DFT results

[PET-OMAD-S (machine-learned potential)] SiMo4Ge7 in Pm, +4.5% biaxial strain in the (001) plane: energy relative to the unstrained cell = 61.49 meV/atom, mean in-plane stress, positive in tension = 13.31 GPa
[HSE03] MgCd4O5 in Cm, +2% uniaxial strain along [010] (remark: doubtful: it includes the strain energy of another functional's geometry): energy relative to the unstrained cell = 0.742 meV/atom